GeO2/Ge(110), mean line of the regular Ge atoms inside the amorphous GeO2 in a stack by r2SCAN ΔSCF on HSE06 geometries (remark: one small model of the interface; includes this model's interface dipole) → difference of the Ge 2p binding energy from that of gaseous GeH4 (the solid's counted from the valence band maximum of Ge, and the gas's from the vacuum level) -5.25 eV